Crystal & Symmetry & System & Functional & Remark & Result \\
\hline
amorphous InGaZnO_x (In/Ga/Zn molar ratio 1/1/4) & - & Zn atom (neighbours O at 1.96, 1.97 and 2.08 Å; H at 1.65 Å; nearest metal Zn at 2.87 Å; 1.65 Å from the defect) at interstitial H (charge -1; as H on metal; nearest metals Zn at 1.7 Å, In at 2.0 Å, Zn at 2.4 Å, Zn at 3.1 Å and Ga at 3.3 Å) & r2SCAN ΔSCF & not checked against measurements; a learned potential made the glass; usually not the lowest form at this charge; without the cell's charged background, about 0.2 eV higher per unit of positive charge & Zn 2p XPS binding energy shift vs. the mean over Zn atoms in the defect-free film 0.24 eV \\
ZrCl$_{4}$/amorphous InGaZnO$_{4}$ adsorption system with a bare substrate & - & intact molecule, surface coverage 0.86 nm^-2 & r2SCAN+rVV10 & one small patch, and a learned potential made the glass & minimum Cl-Ga distance between adsorbate Cl and surface Ga 2.59 angstrom; minimum Cl-In distance between adsorbate Cl and surface In 2.57 angstrom; minimum Cl-Zn distance between adsorbate Cl and surface Zn 2.30 angstrom; minimum Zr-O distance between adsorbate Zr and surface O 2.01 angstrom; largest change in Zr-Cl bond length on adsorption 0.299 angstrom \\
beta-silicon nitride & P6$_{3}$/m & substitutional Ge impurity at the Si site paired with an interstitial H atom, charge +1, atom: Ge with 4 N at 1.79 to 1.92 Å, part of the defect & HSE06 ΔSCF on r2SCAN geometries & such values missed their lab check & Ge 2p XPS chemical shift vs. Ge on the Si site (q = 0) 0.92 eV \\
amorphous SiO2 with 4.1 OH per nm² & - & reaction [C2F3O2]* + Mo(CO)6 → [C2F3O2]Mo(CO)5* + CO at a full inhibitor layer of CF3COOH (bound by CF3COOH + OH* → C2O2F3* + H2O; 3.4 per nm²), less one molecule per cell,, 1.45 nm² cell & rev-vdW-DF2//r2SCAN+rVV10 & not checked against measurements; an unconfirmed saddle; one patch of a glass that a learned potential made; the slab has a lower form & E$_{TS}$ relative to the separated reactants 0.97 eV; reaction barrier from the adsorbed state 1.46 eV \\
beta-ditantalum hydride & - & c > b > a & PBEsol + Boltzmann transport with electron-phonon scattering & the same calculation in r2SCAN missed its lab check on Hall coefficients for a constant mean free path & ordinary Hall coefficient R$_{0}$ at 295 K in a weak field parallel to a (negative for electron-like carriers) 1.65 ×10⁻¹⁰ m³/C; low-field Hall coefficient R$_{0}$ for H ∥ b at T = 295 K 1.58 ×10⁻¹⁰ m³/C; R$_{H}$ (ordinary, B → 0, B ∥ c, T = 295 K, negative if electron-like) 1.00 ×10⁻¹⁰ m³/C; ordinary Hall coefficient R$_{0}$ in the weak-field limit at 295 K, averaged over directions (negative for electron-like carriers) 1.41 ×10⁻¹⁰ m³/C; phonon-limited Hall mobility at 295 K from direction-averaged transport coefficients 13 cm²/Vs \\
bare amorphous Al$_{2}$O$_{3}$ substrate & - & reaction MoF6 → MoF5* + F*, 1.11 nm² surface unit cell & optB88-vdW//r2SCAN+rVV10 & not checked against measurements; one patch of a glass that a learned potential made & reaction energy from the separated reactants to the adsorbed products -2.40 eV \\
borophosphosilicate glass with three B and two P to 14 Si (modelled as Si28B6P4O75) & - & reaction P-O + H2 → P-H + H-O of one molecule with one P-O bond, at one 1.57 Å bond picked for a low product, with the attacked P bonded to 4 O, and the leaving O to 1 P and 1 Si at an angle of 163° to the bond & r2SCAN+rVV10 & this method missed its lab check on reaction energies; the glass is a bond-switching model & overall reaction energy from the free gas molecule and guest-free glass to the product (negative if downhill) -0.23 eV \\
rhodium metal & Fm$\bar{3}$m & interstitial S atom, 1 bar S$_{2}$ atmosphere, in the absence of compound formation & PBEsol on rescaled r2SCAN geometries & not checked against measurements & log10 of the sulfur solubility (atoms per host atom) at 100 °C -22.1; log10 of the sulfur solubility (atoms per host atom) at 400 °C -14.6; log10 of the sulfur solubility (atoms per host atom) at 800 °C -11.1 \\
Σ83 (119)[1-10] symmetric tilt grain boundary in fcc Al & - & - & LAK + Landauer transport & the same calculation in r2SCAN missed its lab check & area-specific resistance 0.310 fΩ m²; mean probability of electron backscattering at the interface 30.8 %; Landauer conductance per unit cross-sectional area 0.9942 ×10¹⁵ S/m² \\
substitutional As at the Rh site 4.3 Å below the Al/Rh-terminated RhAl(110) surface & - & - & r2SCAN+rVV10 on rescaled rev-vdW-DF2 geometries & the same calculation in rev-vdW-DF2 missed its lab check on pure metals & substitution energy E$_{sub}$ with AsH$_{3}$ gas minus 3/2 H$_{2}$ as the As reservoir and solid Rh as the Rh reservoir 3.63 eV \\
hydrogen interstitial (H_i) in a-In-Ga-Zn-O with In:Ga:Zn = 2:3:1 & - & E$_{F}$ at CBM, ½H$_{2}$ as reference state, 174-atom structure no. 2 & HSE06 & a learned potential made the glass; not checked against measurements; includes a lasting rearrangement of the glass & minimum E$_{form}$ over sites (q = -1, hydroxyl next to 2 trapped electrons) -0.02 eV \\
the sublimation 1/2 In2(C7H17N2O)2(Me)4(s) → InC9H23N2O(g) (C7H17N2O has SMILES CN(C)CC([O-])CN(C)C) & - & molecular crystal, space group P-1, 1 formula unit per primitive cell, an ordered model of a disordered crystal & rev-vdW-DF2 & this method missed its lab check on differences between like compounds; this functional's sublimation energies depend on the pseudopotentials & electronic sublimation energy (no vibrational corrections) 154.6 kJ mol⁻¹; enthalpy of sublimation at 298 K 150.1 kJ mol⁻¹ \\
gallium(III) nitride & - & substitutional F impurity at the N site paired with a substitutional F impurity at the N site, q = 0 & r²SCAN & - & QTAIM charge of a single N atom 4.2 Å away from the defect centre -1.61 e; QTAIM charge of a single Ga atom 4.4 Å away from the defect centre 1.62 e; QTAIM charge of a single N atom 4.4 Å away from the defect centre -1.61 e; QTAIM charge of a single N atom 4.5 Å away from the defect centre -1.61 e; QTAIM charge of a single N atom 4.6 Å away from the defect centre -1.59 e \\
Gd-doped wurtzite AlN with Gd on 8.33% of cation sites & - & (0001) thin film under -2% biaxial strain, one quasirandom Al$_{44}$Gd$_{4}$N$_{48}$ supercell, monodomain state & PBEsol & the same calculation in r2SCAN+rVV10 missed its lab check & effective thin-film piezoelectric coefficient d$_{33}$,f (substrate-clamped, along the surface normal) 3.66 pm/V \\
gallium antimonide & F$\bar{4}$3m & B substituting for Ga at the (111) coherent twin boundary, rotational twin, charge state 0 & r²SCAN & - & boron Bader net charge at the nearest site to the fault plane -0.33 e; nearest-neighbor distance of B on the site nearest the fault plane 2.368 angstrom; Bader charge on B in the bulk-like region far from the fault -0.33 e; distance between B and its closest neighboring atom, far from the fault 2.369 angstrom; relaxation volume far from the fault -25.2 Å3 \\
HCN_ads → CH_ads + N_ads on silicon-terminated NbSi$_{2}$(10$\bar{1}$2) & - & - & harmonic transition-state theory on RPBE//rev-vdW-DF2 & the surface itself rearranges; the barrier may be far too high, as the path may not begin at the reactant's lowest pose & log10 of the site-normalized backward rate constant in s⁻¹ at unit coverages, 300 °C -0.8 \\
ordered Hf$_{0.5}$Zr$_{0.5}$O$_{2}$ & Pc & substitutional N impurity at the O site paired with a substitutional Si impurity at the Hf site, chemically ordered alloy, most stable configuration at every charge state & HSE06 & its two charges lie on unlike sites or axes; not checked against measurements & (+2/-1) charge transition level above the VBM 2.21 eV; pressure coefficient of ε(+2/-1) − E$_{V}$ 11 meV/GPa; shift per unit pressure of the (+2/-1) trap depth measured from the conduction band edge, E$_{C}$ − E$_{T}$ 0 meV/GPa \\
solid Pd(C8H8NO)2 (C8H8NO has SMILES CC([O-])=Cc1ccccn1) & - & P21/c phase, molecular solid, 2 formula units in each primitive cell & rev-vdW-DF2 & this method missed its lab check on differences between like compounds; probably too high, as the crystal has no thermal expansion or disorder & subl. entropy (298 K, 1 bar) 252 J/(mol K) \\
hexagonal lanthana & - & substitutional Re impurity at the La site & HSE06 & spin-orbit coupling matters here, and is left out; less sure for a partly filled d or f shell; r2SCAN misplaces the host's 4f levels; the host's gap may be too narrow & (+4/+3) charge transition level above the VBM 1.74 eV; (+4/+3) charge transition level below the CBM 3.54 eV; (+3/+2) charge transition level above the VBM 2.52 eV; (+3/+2) charge transition level below the CBM 2.76 eV; (+2/0) charge transition level above the VBM 3.16 eV; (+2/0) charge transition level below the CBM 2.12 eV \\
SiO$_{2}$ film on the Si(001) substrate in model 3 & - & Si atom (bonded to 4 Si at 2.36 to 2.43 Å; 0.5 Å into the Si from the interface) in a stack & HSE06 ΔSCF & atoms' shifts narrowly missed their lab check; one small model of the interface; the frozen core made Si's shifts 12% too large in test molecules & ΔE$_{B}$(Si 2p) referenced to the average line position inside the silicon 0.11 eV \\
aqueous cleavage of the Ge-H bond of GeH(GeH3)2-H (a cluster model of germanium) by two HF & - & microsolvated by 3 additional H2O, c(preassociated etchant) = 1 mol/L, direct path without an adduct & B3LYP-D4/C-PCM & this method missed its lab check; ωB97M-V's barriers for Ge and SiGe are far above those from measured etch rates & ΔG(lower → upper point) at T = 25 °C using the barrier-determining pair from ωB97M-V 137.1 kJ mol⁻¹ \\
MoO2(HCl)(NH) adsorbed on Mo/N-terminated β-Mo2N(001) & - & - & RPBE//rev-vdW-DF2 & the same calculation in rev-vdW-DF2 missed its lab check; some starts fell apart, so it may be short-lived & formation energy (reference states: Mo(s), HCl(g), NH$_{3}$(g), H$_{2}$O(g), H$_{2}$(g)) -1.44 eV \\
B-doped wurtzite AlN with B on 4.17% of cation sites & - & (0001) film, ε$_{xx}$ = ε$_{yy}$ = +3%, single SQS cell (Al$_{46}$B$_{2}$N$_{48}$), lowest unconstrained switching pathway found, 48 f.u. switched & r²SCAN & not checked against measurements & polarization switching barrier 72.4 meV per formula unit \\
polar o-ZrO$_{2}$ with 3.12% of the cations replaced by Sr and 1.56% of the O sites left vacant as compensation & - & polar-phase (111) in-plane lattice, ε$_{∥}$ = +3%, this phase in its lowest-energy epitaxial orientation, single quasirandom Zr$_{31}$SrO$_{63}$ supercell & r2SCAN+rVV10 & not checked against measurements & ΔE relative to the polar Pca2_1 film 0.0 meV per formula unit \\